compound; symmetry; case; method; remark; result
RhPdNi2Ge2; P4mm, No. 99; -; hybrid DFT (HSE06); -; density of states N(E) averaged over approximately EF ± 0.2 eV 0.254 states/eV per atom
Hf6HgBi2; P-62m; on the lattice of Hf6ZnBi2; DFT (LDA); -; density of states N(E) averaged over approximately EF ± 0.2 eV 0.549 states/eV per atom
PtPdSi2; P4/mmm, No. 123; -; DFT (PBEsol); -; "density of states N(E) averaged over approximately EF ± 0.2 eV 0.359 states/eV per atom; avg. Fermi velocity vF 8.659 10⁵ m/s; structural energy difference relative to the Fm-3m form 22.64 meV per atom"
W2RuAl3; R-3m, No. 166; -; rSCAN; -; density of states N(E) averaged over approximately EF ± 0.2 eV 0.478 states/eV per atom
Pd2BiTe; P-6m2, No. 187; +2.4% uniaxial strain along [1-100]; MS-PBEl; -; "density of states N(E) averaged over approximately EF ± 0.2 eV 0.516 states/eV per atom; avg. Fermi velocity vF 5.921 10⁵ m/s"
Ta2ReS4Se2; P3m1, No. 156; -; HSE06+D3(BJ); -; "density of states N(E) averaged over approximately EF ± 0.2 eV 0.400 states/eV per atom; spin polarisation near the Fermi level 0.09 %; highest spin moment of any atom 0.831 μ_B"
Ta5WCr4; P4/mmm, No. 123; at 3 GPa; DFT (PBEsol); -; density of states N(E) averaged over approximately EF ± 0.2 eV 0.901 states/eV per atom
Fe; Fm-3m, No. 225; +1.5% uniaxial strain along [111]; DFT (LDA); -; "density of states N(E) averaged over approximately EF ± 0.2 eV 1.643 states/eV per atom; avg. Fermi velocity vF 3.729 10⁵ m/s; spin polarisation near the Fermi level -6.26 %"
AcAuTeO6; P312, No. 149; on the lattice of AcCuTeO6; DFT (r2SCAN); doubtful: a missing or small moment may come from starting with too little spin, or none; density of states N(E) averaged over approximately EF ± 0.2 eV 0.896 states/eV per atom
Rb2AgF5; P4/mmm, No. 123; -0.5% uniaxial strain along [100]; DFT (r2SCAN); -; "density of states N(E) averaged over approximately EF ± 0.2 eV 0.646 states/eV per atom; energy difference ΔE with respect to the unstrained lattice 0.145 meV per atom; uniaxial stress σ (positive in tension) -0.165 GPa"
Au7Zn2; P-31m; -; hybrid DFT (HSE06); -; density of states N(E) averaged over approximately EF ± 0.2 eV 0.232 states/eV per atom
Mn4Pd5; I4/mmm, No. 139; -; HSE03; not the ground state; "density of states N(E) averaged over approximately EF ± 0.2 eV 0.286 states/eV per atom; spin polarisation near the Fermi level -15.73 %; highest spin moment of any atom 4.365 μ_B"